Computed values

With r2SCAN meta-GGA, we obtain for cubic F6 Sc1 Y1 (Fm-3m, cubic) a distance to the convex hull of 53 meV per atom, an energy of cohesion of 6.00 eV/atom and a ρ_calc of 2.79 g/cm^3.